| Formula | Space group | Case | Method | Density of states N(E) averaged over approximately E$_F$ ± 0.2 eV [states/eV per atom] | Energy relative to the unstrained structure [meV/atom] | Mean in-plane stress σ$_∥$ (positive = tensile) [GPa] |
|---|---|---|---|---|---|---|
| WNbS$_4$ | P$\bar{6}$m2 | +2% biaxial strain in the (0001) plane | PBE+D3(BJ) | 0.448 | 11.30 | 5.104 |